* dissociation of adsorbed SiH<sub>3</sub>Cl into SiH<sub>2</sub>Cl* and H* on Si-terminated NiSi<sub>2</sub>(111) bearing 5.2 CH<sub>2</sub>CHCH<sub>2</sub> per nm², surface cell area 1.15 nm²: r²SCAN+rVV10//rev-vdW-DF2 (remark: the same calculation in rev-vdW-DF2 missed its lab check on clean surfaces' barriers; the surface itself rearranges; the layer has a lower arrangement that the search missed; the layer rearranges into a higher form than its reference, and a lower one may exist; the search may have missed a lower arrangement of the layer) activation barrier from the adsorbed reactant 1.25 eV, reverse activation barrier from the separately adsorbed products 2.25 eV
* Cu(CH<sub>3</sub>N(CH<sub>3</sub>)CH<sub>2</sub>C(CH<sub>3</sub>)O)* → Cu* + CH<sub>3</sub>N(CH<sub>3</sub>)CH<sub>2</sub>C(CH<sub>3</sub>)O* on the Al/Cu-terminated θ-CuAl<sub>2</sub>(101) surface: r²SCAN+rVV10//rev-vdW-DF2 (remark: the same calculation in rev-vdW-DF2 missed its lab check; the saddle has no imaginary mode on a rigid slab; the barrier may be too low, as DFT didn't follow the whole path; an earlier saddle may be higher) activation barrier from the adsorbed reactant 0.48 eV
* the reaction SiH4* → SiH3* + H* on Si-terminated MnP-type RhSi(011) (axes b < a < c) precovered with 4.4 CH2CHCH2 per nm², 1.58 nm² cell: optB88-vdW//rev-vdW-DF2 (remark: the same calculation in rev-vdW-DF2 missed its lab check on clean surfaces' barriers; the saddle has no imaginary mode on a rigid slab; the saddle is mainly another motion than the bond's breaking) activation barrier from the adsorbed reactant 0.88 eV, reverse activation barrier from the separately adsorbed products 1.50 eV, energy of the transition state relative to the gas-phase reactant 0.56 eV
* reaction AlH(Cp)* → Al(Cp)* + H* on Al-terminated Ni2Al3(10-11): r²SCAN+rVV10//rev-vdW-DF2 (remark: the same calculation in rev-vdW-DF2 missed its lab check) activation barrier from the adsorbed reactant 0.35 eV
* H-transfer step from adsorbed Pt(CH<sub>2</sub>CHCH<sub>2</sub>) to the Pt(111) surface, Pt(CH<sub>2</sub>CHCH<sub>2</sub>)* → Pt(CH<sub>2</sub>CCH<sub>2</sub>)* + H*: rev-vdW-DF2 (remark: this method missed its lab check) activation barrier from the adsorbed reactant 1.07 eV
* the reaction CH3CH2I* → C2H5* + I* on Ru(0001) precovered with 2.5 acac per nm², 1.59 nm² cell, acac: acetylacetonate: RPBE//rev-vdW-DF2 (remark: the reactant is unbound in this method, so this means little) activation barrier from the adsorbed reactant 0.58 eV
* CH<sub>3</sub>CH(CH<sub>3</sub>)CH<sub>3</sub>(a) → CH<sub>3</sub>C(CH<sub>3</sub>)CH<sub>3</sub>(a) + H(a) on the Al-terminated (100) face of NiAl: optB88-vdW//rev-vdW-DF2 (remark: the same calculation in rev-vdW-DF2 missed its lab check) activation barrier from the adsorbed reactant 1.25 eV, energy of the transition state relative to the gas-phase reactant 0.81 eV
* reaction Rh(EtCp)(cod)* → Rh(cyclo[CCH2CH2CHCHCH2CH2CH])(EtCp)* + H* on Rh(211) precovered with 7.3 CO per nm², 1.78 nm² cell, cod: 1,5-cyclooctadiene: r²SCAN+rVV10//rev-vdW-DF2 (remark: the same calculation in rev-vdW-DF2 missed its lab check on clean surfaces' barriers; the slab's lower magnetic state isn't used) activation barrier from the adsorbed reactant 0.54 eV, energy of the transition state relative to the gas-phase reactant -2.19 eV, energy of the transition state less that on the clean surface, both relative to the gas 1.24 eV
* acac ligand transfer from adsorbed Ir(acac)2 to the Ir(100) surface leaving adsorbed Ir(acac), acac: acetylacetonate: RPBE//rev-vdW-DF2 (remark: the barrier may be far too high, as the path may not begin at the reactant's lowest pose) activation barrier from the adsorbed reactant 0.78 eV
* cyclo[CH(SiI<sub>2</sub>)CHCHCHCH]* → cyclo[CH(SiI)CHCHCHCH]* + I* on the Si-terminated hexagonal MoSi<sub>2</sub>(10-11) surface: r²SCAN+rVV10//rev-vdW-DF2 (remark: the same calculation in rev-vdW-DF2 missed its lab check; the surface itself rearranges; the saddle has no imaginary mode on a rigid slab; the barrier may be too low, as DFT didn't follow the whole path) activation barrier from the adsorbed reactant 0.33 eV
* the reaction Ni(dmap)2* → Ni(CH3N(CH3)CH2C(CH3)O)(dmap)* + H* on Ni/Si-terminated NiSi(111) precovered with 2.6 H per nm², 1.54 nm² cell, dmap: 1-dimethylamino-2-propoxide: optB88-vdW//rev-vdW-DF2 (remark: the same calculation in rev-vdW-DF2 missed its lab check on clean surfaces' barriers; the layer rearranges into a higher form than its reference, and a lower one may exist) activation barrier from the adsorbed reactant 1.84 eV, energy of the transition state relative to the gas-phase reactant -2.30 eV
* reaction Co(tmeda)Cl2* → Co(tmeda)Cl* + Cl* on Si-terminated CoSi2(111) precovered with 6.1 Co per nm², 1.49 nm² cell, tmeda: tetramethylethylenediamine: RPBE//rev-vdW-DF2 (remark: an adsorbed state may be short-lived; the saddle has no imaginary mode on a rigid slab) activation barrier from the adsorbed reactant 0.01 eV